Computed values

| Compound | Space group | Theory | Result |
|---|---|---|---|
| Co7(TeO3)4Br6 | C2/c, #15 | r2SCAN+U | average Co Bader charge 1.35 e; average Te Bader charge 2.33 e; average Br Bader charge -0.63 e; average O Bader charge -1.25 e |
| Sr2Ca3Sb3 | P63/mcm, #193 | r2SCAN+rVV10 | average Sr Bader charge 1.34 e; average Ca Bader charge 1.29 e; average Sb Bader charge -2.14 e |
| BaPd2Te4 | P21/m | r2SCAN+rVV10 | average Ba Bader charge 1.44 e; average Pd Bader charge -0.16 e; average Te Bader charge -0.28 e |
| LaAgAs2 | Fmm2 | r²SCAN | average La Bader charge 1.63 e; average Ag Bader charge 0.01 e; average As Bader charge -0.82 e |
| painite (CaAl9ZrO15(BO3)) | - | r²SCAN | average Ca Bader charge 1.63 e; average Al Bader charge 2.59 e; average Zr Bader charge 2.68 e; average B Bader charge 2.43 e; average O Bader charge -1.67 e |
| La5PdAg2 | Pbam, #55 | r²SCAN | average La Bader charge 1.03 e; average Pd Bader charge -1.99 e; average Ag Bader charge -1.58 e |
| PuV3O9 | C2/c | r2SCAN+U | average Pu Bader charge 2.34 e; average V Bader charge 2.31 e; average O Bader charge -1.03 e |
| Nb3VMo4 | Pmmm | r²SCAN | average Nb Bader charge 0.56 e; average V Bader charge 0.67 e; average Mo Bader charge -0.58 e |
| SrMgPd | P-62m, #189 | r²SCAN | average Sr Bader charge 1.27 e; average Mg Bader charge 1.16 e; average Pd Bader charge -2.43 e |
| Sm4Mo4O11 | Pbam, #55 | r2SCAN+U | average Sm Bader charge 2.19 e; average Mo Bader charge 1.40 e; average O Bader charge -1.31 e |
| Mg30AlVO32 | P4/mmm, #123 | r2SCAN+U | average Mg Bader charge 1.74 e; average Al Bader charge 2.57 e; average V Bader charge 0.98 e; average O Bader charge -1.74 e |
| Tl3Y(PO4)2 | P-3m1 | r²SCAN | average Tl Bader charge 0.81 e; average Y Bader charge 2.36 e; average P Bader charge 3.87 e; average O Bader charge -1.56 e |
| YCu9In2 | R-3m, #166 | r²SCAN | average Y Bader charge 1.74 e; average Cu Bader charge -0.26 e; average In Bader charge 0.30 e |
| Ca3SbP | Pmmn | r2SCAN+rVV10 | average Ca Bader charge 1.40 e; average Sb Bader charge -2.07 e; average P Bader charge -2.12 e |
| AgCdMnCl6 | P-31c, #163 | r2SCAN+U | average Ag Bader charge 0.79 e; average Cd Bader charge 1.23 e; average Mn Bader charge 1.54 e; average Cl Bader charge -0.59 e |
| SrTh(BO3)2 | R-3 | r²SCAN | average Sr Bader charge 1.69 e; average Th Bader charge 2.87 e; average B Bader charge 2.41 e; average O Bader charge -1.56 e |
| C36H42O2 | P-1, #2 | r2SCAN+rVV10 | average C Bader charge 0.06 e; average H Bader charge 0.01 e; average O Bader charge -1.17 e |
| Tl3UCl7 | P1, #1 | r2SCAN+U | average Tl Bader charge 0.78 e; average U Bader charge 2.45 e; average Cl Bader charge -0.68 e |
| ScPd3Au3 | R-3, #148 | r²SCAN | average Sc Bader charge 1.71 e; average Pd Bader charge -0.23 e; average Au Bader charge -0.34 e |
| C12H13CdI2N5 | P-1, #2 | r2SCAN+rVV10 | average Cd Bader charge 0.99 e; average C Bader charge 0.28 e; average N Bader charge -0.85 e; average H Bader charge 0.08 e; average I Bader charge -0.55 e |
| NiPt2Se6 | C2/m, #12 | r2SCAN+rVV10 | average Ni Bader charge 0.52 e; average Pt Bader charge 0.18 e; average Se Bader charge -0.15 e |
| Sc2(SeO3)(SeO4)(TeO3) | P21/c, #14 | r²SCAN | average Sc Bader charge 2.19 e; average Te Bader charge 2.43 e; average Se Bader charge 2.58 e; average O Bader charge -1.20 e |
| Ce5AmN6 | C2/m, #12 | r²SCAN | average Ce Bader charge 1.78 e; average Am Bader charge 1.49 e; average N Bader charge -1.74 e |
| Sr2InAs2 | Cmc21, #36 | r2SCAN+rVV10 | average Sr Bader charge 1.42 e; average In Bader charge 0.21 e; average As Bader charge -1.52 e |